Computed values

crystal, space group, system, functional, remark, result, measured
Ni₅ZrSc₄, No. 123, "(101) facet, t_film = 9.2 Å", hybrid DFT (HSE06), -, computed band gap 0.00 eV, -
Zn₂MoTi₃, No. 65, -, N12, -, volume 15.3 Å³ per atom, -
RhYSb, No. 216, -, N12, -, bulk modulus 107 GPa, -
Sn₃InIr₂Ca₂, No. 8, "(010) facet, t_film = 8.7 Å", hybrid DFT (HSE06), doubtful: it includes the strain energy of another functional's geometry, surface energy 1.17 J/m², -
monoclinic Ga₂S₃, -, "Au replacing Ga (site 1 of 2), substitution level 1/24", BEEF-vdW, doubtful: it includes the strain energy of another functional's geometry, substitution energy 3.31 eV, -
BaZnPb, P63/mmc, "Cd substituting for Zn, 1 in 8", DFT-PBEsol, -, computed gap between filled and empty levels 0.000 eV, -
GaAu, -, "(10-10)-oriented film, t ≈ 10 Å, outermost Ga atoms replaced with Si", hybrid DFT (HSE06), doubtful, density of states within about 0.2 eV of the Fermi level 0.280 states/eV per atom, -
Fe₃Si, No. 225, -, DFT (r2SCAN), -, lattice constant a 5.624 Å, a = 5.67 Å (gupeiite)
Al₃Sc₂N₅, No. 44, "neutral missing Al atom (site 1 of 2), 50-site supercell", r²SCAN+D3(BJ)-ATM, -, net spin moment of the cell 3 μB; largest spin moment on one atom 0.582 μB, -
Hf₃Te₂, No. 139, "Pb replacing Hf (13-fold site), substitution level 1/15", DFT (r2SCAN), -, density of states within about 0.4 eV of the Fermi level 0.502 states/eV per atom, -
Zn₃CdS₄, No. 160, "neutral missing Zn atom (site 1 of 3), 32-atom supercell, referenced to the pure elements", hybrid DFT (HSE06), doubtful: it includes the strain energy of another functional's geometry, formation energy 5.33 eV, -
Al₆Fe, No. 63, "Cd replacing Al (site 1 of 3), substitution level 1/24", r²SCAN-L, doubtful: it includes the strain energy of another functional's geometry, substitution energy 0.93 eV, -
Sb2Se3, P21/c, "sheet, 2 layers", r²SCAN+D3(BJ), -, cleavage energy 0.40 J/m², -
θ-Al₂O₃, No. 12, "W replacing Al (4-fold site), substitution level 1/12", PBEsol0, -, computed gap between filled and empty levels 2.982 eV; net spin moment of the cell 3 μB; largest spin moment on one atom 2.271 μB, -
PuI₃, No. 63, "ultrathin sheet, 1-layer", SevenNet-0 (machine-learned potential), doubtful: it includes the strain energy of another functional's geometry, formation energy -1.35 eV per atom, -
Ru3Pt2, I4/mmm, "neutral Pt vacancy, 25-atom cell", GAM, -, density of states within about 0.4 eV of the Fermi level 1.277 states/eV per atom, -
Ge₂SnF₈, -, "neutral missing F atom (site 1 of 3) in a sheet, 33-site supercell", hybrid DFT (HSE06), -, computed widest gap near the Fermi level 2.107 eV; computed gap between filled and empty levels 1.801 eV; net spin moment of the cell 1 μB; largest spin moment on one atom 0.218 μB, -
La₈Sb₂Te₄SeS, No. 12, -, r²SCAN+SOC, doubtful: it includes the strain energy of another functional's geometry, energy of mixing from La4SbTe2Se and La4SbTe2S in the P2/m structure 0.534 meV/atom, -
NbTiSi, No. 46, -, PET-OMat-S (machine-learned potential), -, bulk modulus 160 GPa, -
4Hc-TaSe₂, No. 186, "Na replacing Ta (site 1 of 2), substitution level 1/12", optB88-vdW, doubtful: it includes the strain energy of another functional's geometry, substitution energy 1.77 eV, -
Sc6TeO12, R-3, -, DFT (r2SCAN), -, computed widest gap near the Fermi level 4.311 eV; computed gap between filled and empty levels 4.311 eV, -
CuTlSe, No. 129, "neutral missing Se atom, 24-atom supercell, referenced to the pure elements", PET-MAD-S 1.6 (machine-learned potential), doubtful: it includes the strain energy of another functional's geometry, formation energy 1.93 eV, -
CoNiAs, P-62m, "(10-10) surface, 15.6 Å film", SG4, doubtful: it includes the strain energy of another functional's geometry, surface energy 1.75 J/m², -
Ti2ZnSb3, P-4m2, "Cd substituting for Zn, 1 in 4", PET-OMAD-S (machine-learned potential), -, substitution energy 0.58 eV, -